r2SCAN+rVV10 predicts that polar orthorhombic (Pca21) ZrO2 with Ge on 3.12% of the cation sites and Sn on 3.12% of the cation sites (stress-free, one quasi-random Zr30GeSnO64 cell, uniform polarization reversal through the tetragonal structure) (remark: this method missed its lab check; real films switch at far lower fields) has an intrinsic coercive field from the path's steepest slope (forward) of 8.0 MV/cm and an intrinsic coercive field from the path's steepest slope (backward) of 8.0 MV/cm. HSE06 on r2SCAN geometries predicts that an O atom (bonded to 3 In and 1 Zn; 3.56 Å from the defect) at an O vacancy (charge +2; the missing O was bonded to 4 Zn; nearest metals Zn at 2.5 Å, Zn at 2.6 Å, Zn at 2.6 Å, Zn at 2.9 Å and Zn at 3.0 Å) in amorphous indium gallium zinc oxide with an atomic ratio of In:Ga:Zn = 5:1:6 (remark: such values missed their lab check; a learned potential made the glass) has a quadrupole coupling C_Q of ¹⁷O of -1.61 MHz. rev-vdW-DF2 predicts that the reaction Ir(cod)(Cp)* + O* → Ir(cyclo[CCH2CH2CHCHCH2CH2CH])(Cp)* + OH* on Ir(211) precovered with 7.7 O per nm² (1.82 nm² cell, cod: 1,5-cyclooctadiene) (remark: this method missed its lab check on clean surfaces' barriers) has an activation barrier from the separately adsorbed reactants of 0.97 eV. HSE06 ΔSCF on r2SCAN+rVV10 geometries gives a surface In atom (bonded to 5 O; 1.5 Å below the adsorbate-free surface's top heavy atom) beside reacted Hf(NEtMe)4 (turned into C12H33HfN4 (with H from the slab, on O)) on hydroxylated (111) surface of bixbyite-type In2O3 with a bridging OH coverage of 3.4 nm⁻² (coverage 0.56 per nm²) (remark: its lab check passed, but had no case like this; other products may be lower; less sure, as electrons probably drifted into a level that the hole pulls down) a core-level In 3d5/2 binding-energy shift (relative to the substrate's own line) of 0.50 eV. HSE06 on r2SCAN geometries gives an In atom (bonded to 6 O; 2.52 Å from the defect) at interstitial H (charge -1; as a hydroxyl; nearest metals Zn at 2.5 Å, In at 2.5 Å, Zn at 2.5 Å, Zn at 2.6 Å and In at 2.7 Å) in amorphous In-Ga-Zn oxide (In:Ga:Zn = 2:1:3) (remark: such values missed their lab check, which had only other elements; a learned potential made the glass; it may ionize in a larger cell; metals trap two of the electrons, and in HSE06 such forms are almost never as stable as charge +1) a quadrupole coupling C_Q of ¹¹⁵In of 123 MHz. rev-vdW-DF2 predicts that the band of the Ge-S stretch of SH bonded to Ge and Hf (one mode per cell) at the reacting site after the step S-H* + HfCl4 → S-HfCl3* + HCl on germanium (100)-(2×1) surface with one SH group and one hydrogen atom per dimer and the groups lined up on one side of the row (1.3 nm² cell) (remark: not checked against measurements; the product may have lower forms) has an infrared intensity (per cell, field normal to the surface) of 0.7 km/mol. PBEsol on r2SCAN geometries predicts that an O vacancy (1.9 Å into the amorphous ZrO2 from the electrode's outer plane; nearest its centre are Ti at 2.2 Å, O at 2.4 Å and Zr at 2.4 Å) in a stack of metal-insulator-metal stack (amorphous ZrO2, TiN(001) electrodes, O excess of 5.2 atoms/nm²) (remark: atoms' shifts narrowly missed their lab check; one small model of the interface; a lower structure may be missing) has an initial-state Ti 2p binding-energy shift caused by the defect (one atom 3.4 Å from the defect's centre, the lower in value of 2 sorts there) of 0.07 eV, an initial-state Ti 2p binding-energy shift caused by the defect (one atom 3.4 Å from the defect's centre, the higher in value of 2 sorts there) of 0.13 eV and an initial-state Ti 2p binding-energy shift caused by the defect (mean over 2 atoms 3.6 Å from the defect's centre) of 0.12 eV. ωB97X-D3(BJ) gives the homogeneous gas-phase protolytic reaction between ScBrF2 and HF producing ScF3 and HBr a Sc-Br distance (reacting bond in the first reactant) of 2.45 Å, a Sc-Br Mayer bond order (reacting bond in the first reactant) of 1.00, a Hirshfeld charge on the Sc in the first reactant of 0.87 e, a H-F distance (reacting bond in the second reactant) of 0.93 Å and a H-F Mayer bond order (reacting bond in the second reactant) of 0.97. r2SCAN on HSE06 geometries gives a nearest-neighbor Cu_i–Y_Hf pair in monoclinic hafnium(IV) oxide (P2_1/c) (charge +1, spin 1/2, about C1 symmetry, nucleus: O with 1 Cu at 1.90 Å, 2 Hf at 2.13 to 2.14 Å and 1 Y at 2.30 Å, 1.9 Å from the atom with the most spin) (remark: the sign means little, as η is near 1) a quadrupole coupling eQVzz/h of ¹⁷O of -4.16 MHz. DFT-LDA predicts that antipolar Pbca-ZrO2 with 6.25% of the host cations replaced by cerium (clamped to the polar phase's (001) plane at +3% biaxial strain, in its own lowest orientation, one quasi-random Zr30Ce2O64 cell) (remark: not checked against measurements) has a shortest edge of the pseudocubic cell of 4.884 Å, a middle edge of the pseudocubic cell of 5.195 Å and a longest edge of the pseudocubic cell of 5.386 Å. HSE06 on r2SCAN geometries predicts that an In atom (bonded to 5 O; 3.96 Å from the defect) at an O vacancy holding two H (charge 0; as two H on metals; the missing O was bonded to 1 In, 1 Ga and 1 Zn; nearest metals Ga at 1.7 Å, Zn at 2.0 Å, In at 2.6 Å, Zn at 3.0 Å and In at 3.6 Å) in amorphous InGaZnO4 of low density (5.24 g/cm³) (remark: such values missed their lab check, which had only other elements; a learned potential made the glass; includes a lasting rearrangement of the glass) has a quadrupole coupling C_Q of ¹¹⁵In of 263 MHz. RPBE//rev-vdW-DF2 predicts that the reaction TiCl4(g) + 5/2 SiH3N(CH3)2(g) → TiSi2(s) + 5/2 CH3NCH2(g) + 1/2 SiCl2(g) + 7/2 H2(g) + 3 HCl(g) (remark: this method missed its lab check, putting depositions too far uphill) has an electronic reaction energy of 6.03 eV, a reaction free energy with each gas at 1 bar (200 °C) of 1.85 eV, a reaction free energy with each gas at 1 bar (300 °C) of 1.10 eV and a reaction free energy with each gas at 1 bar (400 °C) of 0.35 eV. TASK on r2SCAN geometries gives carbon-doped AlAs (F-43m) with a dopant concentration of 6.8×10²⁰ atoms/cm³ (3.12% of the arsenic replaced) (periodic array of neutral dopants, at the undoped r2SCAN lattice, no spin-orbit coupling) (remark: the same calculation in HSE06 missed its lab check) an optical effective mass of the holes of 0.564 m_e and a unscreened plasma energy of 1.29 eV. HSE06 hybrid DFT predicts that vacant O site in amorphous In–Nb oxide (In:Nb = 5:1) (Fermi level at the conduction band minimum, against ½O2) (remark: a learned potential made the glass; not checked against measurements; single trapped electrons weren't searched, and may be lower in hybrids; some of its traps are shallow in r2SCAN, and may ionise in a larger cell; at some sites another trap is over 1 eV lower) has a standard deviation over sites of the formation energy (charge 0) of 0.64 eV. r2SCAN+rVV10 gives rutile-structured TiO2 with Ti-site co-substitution of 1 Bi and 1 Ta per 16-f.u. supercell (lowest arrangement found, stress-free, space group P1) (remark: not checked against measurements; the rutile cell can't hold a distortion that may lower it) a largest displacement of O from its ideal site of 0.31 Å. RPBE//r2SCAN+rVV10 predicts that the etch step *RuOCl + *Cl → RuOCl2(g) (the Ru is an adatom, and takes Cl from the terrace) on Ru(10-10) with 1.1×10¹⁴ Cl/cm² on its terrace (0.92 nm² cell) (remark: not checked against measurements; its electronic state is in doubt; r2SCAN+rVV10's magnetism here may be an artefact; the open-shell product is less sure) has a reaction energy (to the separated products) of 5.25 eV and a desorption energy of the gaseous product of 4.83 eV.